Computed values

## AuCuSn2 in P-3m1, (11-20) surface, 8.5 Å film
DFT-PBEsol results
surface energy σ: 0.89 J m⁻²

## orthorhombic ZnTiO3 in Pna21, #33, (010)-oriented surface, thickness t = 10.2 Å
DFT-PBE results
surface energy σ: 1.00 J m⁻²

## rhombohedral BaSrF4 in R-3m, #166, (11-20)-oriented surface, thickness t = 4.3 Å
DFT (LDA) results
surface energy σ: 0.63 J m⁻²

## tetragonal AgInSe2 in P4/nmm, #129, (100)-oriented surface, thickness t = 3.9 Å
PBE+D3(BJ) results
remark: doubtful: it includes the strain energy of another functional's geometry
surface energy σ: 0.36 J m⁻²

## hexagonal HfZrN2 in P-6m2, #187, (11-20)-oriented surface, thickness t = 9.5 Å
MACE-MPA-0 (machine-learned potential) results
surface energy σ: 2.17 J m⁻²

## orthorhombic TiIrSi2 in Pmc21, #26, (010)-oriented surface, thickness t = 9.3 Å
DFT-r2SCAN results
remark: doubtful: it includes the strain energy of another functional's geometry
surface energy σ: 1.65 J m⁻²

## Ga2AlAs3 in P3m1, (11-20) surface, 6.1 Å film
PET-MAD-S 1.6 (machine-learned potential) results
surface energy σ: 0.78 J m⁻²

## HfTaN2 in P-6m2, (11-20) surface, 7.6 Å film
PET-OMat-S (machine-learned potential) results
surface energy σ: 2.08 J m⁻²

## wurtzite-derived ZnSiN2, (010)-oriented surface, thickness t = 12.6 Å
DFT-PBE results
surface energy σ: 1.91 J m⁻²

## tetragonal SnSb in P4/mmm, #123, (100)-oriented surface, thickness t = 12.4 Å
PET-MAD-S 1.6 (machine-learned potential) results
surface energy σ: 0.30 J m⁻²

## B31 NiSi, (001)-oriented surface, thickness t = 5.6 Å
DFT-r2SCAN results
surface energy σ: 2.00 J m⁻²

## Al3P2As in Pmn21, (100) surface, 7.9 Å film
DFT-PBE results
surface energy σ: 0.81 J m⁻²

## rhombohedral Li2NbBiO6 in R-3, #148, (11-20)-oriented surface, thickness t = 5.3 Å
DFT-PBEsol results
remark: doubtful: it includes the strain energy of another functional's geometry
surface energy σ: 0.89 J m⁻²

## tetragonal GeAlAsSe in P4/mmm, #123, (110)-oriented surface, thickness t = 11.0 Å
DFT-PBE results
remark: doubtful
surface energy σ: 0.21 J m⁻²

## Zr3Al in P63/mmc, (0001) surface, 7.5 Å film
DFT-r2SCAN results
surface energy σ: 1.84 J m⁻²

## orthorhombic NiCuAl2 in Imm2, #44, (100)-oriented surface, thickness t = 5.5 Å
DFT-PBEsol results
surface energy σ: 1.55 J m⁻²

## α-SnS in Pnma, (110) surface, 7.6 Å film
PET-OMat-S (machine-learned potential) results
surface energy σ: 0.28 J m⁻²

## orthorhombic HfNiGeSi in Pmn21, #31, (100)-oriented surface, thickness t = 7.8 Å
DFT-PBEsol results
surface energy σ: 1.43 J m⁻²

## orthorhombic NiGe in Pnma, #62, (010)-oriented surface, thickness t = 3.5 Å
PET-MAD-S 1.6 (machine-learned potential) results
surface energy σ: 1.29 J m⁻²

## orthorhombic ZrTa2C3 in Immm, #71, (010)-oriented surface, thickness t = 4.6 Å
DFT-r2SCAN results
remark: doubtful: it includes the strain energy of another functional's geometry
surface energy σ: 1.80 J m⁻²

## B1 LaSb, (110)-oriented surface, thickness t = 6.8 Å
DFT-PBEsol results
surface energy σ: 1.09 J m⁻²

## K in Im-3m, (110) surface, 3.7 Å film
DFT-PBE results
surface energy σ: 0.10 J m⁻²
observed: K (Im-3m): mean surface energy = 0.12 J/m²

## cubic SrHg in Pm-3m, #221, (110)-oriented surface, thickness t = 11.4 Å
DFT-PBEsol results
remark: doubtful: it includes the strain energy of another functional's geometry
surface energy σ: 0.58 J m⁻²

## AlVO4 in I-4m2, (100) surface, 5.5 Å film
PET-OMat-S (machine-learned potential) results
surface energy σ: 0.70 J m⁻²

## rhombohedral NiCoO2 in R-3m, #166, (11-20)-oriented surface, thickness t = 8.3 Å
DFT-PBEsol results
surface energy σ: 1.48 J m⁻²

## Th2S3-type Ti2O3, (100)-oriented surface, thickness t = 3.9 Å
MACE-MPA-0 (machine-learned potential) results
surface energy σ: 0.68 J m⁻²

## rhombohedral In3Ga2P4As in R3m, #160, (11-20)-oriented surface, thickness t = 8.2 Å
PET-OMAD-S (machine-learned potential) results
surface energy σ: 0.63 J m⁻²

## low cristobalite (SiO2), (100)-oriented surface, thickness t = 7.6 Å
DFT-PBE results
surface energy σ: 0.53 J m⁻²
observed: SiO2 (phase not stated): mean surface energy = 0.2577 J/m² (powder, filler surface in air, sum of dispersion and polar components, gravimetric wetting measurement)

## rocksalt GaN in Fm-3m, #225, (001)-oriented surface, thickness t = 6.3 Å
DFT-r2SCAN results
remark: doubtful: it includes the strain energy of another functional's geometry
surface energy σ: 1.11 J m⁻²

## alpha-LiFeO2-type LiInO2, (100)-oriented surface, thickness t = 4.3 Å
DFT-r2SCAN results
surface energy σ: 0.89 J m⁻²

## tetragonal TaNb4N5 in I4/m, #87, (001)-oriented surface, thickness t = 6.5 Å
DFT-PBE results
remark: doubtful: it includes the strain energy of another functional's geometry
surface energy σ: 1.41 J m⁻²

## orthorhombic In2AlP2Sb in Imm2, #44, (010)-oriented surface, thickness t = 10.7 Å
r2SCAN+D4 results
remark: doubtful: it includes the strain energy of another functional's geometry
surface energy σ: 0.77 J m⁻²